[r2SCAN ΔSCF on r2SCAN+rVV10 geometries] pristine Cu2O (111) facet, surface Cu atom (bonded to O; 2.8 Å below the adsorbate-free surface's top heavy atom) beside reacted Si2Cl6 (split into Cl4Si2 (on Cu and O) and 2 × Cl (on Cu)), at a coverage of 0.81/nm² (remark: its lab check passed, but had no case like this; another termination may be more stable; the surface is metastable, as it has a lower form; other products may be lower; less sure for a transition metal in a compound): initial-state component of the Cu 2p3/2 binding energy shift with respect to the substrate line = -0.25 eV